Simulation summary

SrAlO$_{3}$ (Pm$\bar{3}$m) by AM05 => average volume per atom 11.0 Å^3/atom
Gd$_{3}$ScO (Pm$\bar{3}$m), biaxial ε$_{∥}$ = +1.2%, (001) plane by GGA-PBEsol (remark: not the ground state) => average volume per atom 22.8 Å^3/atom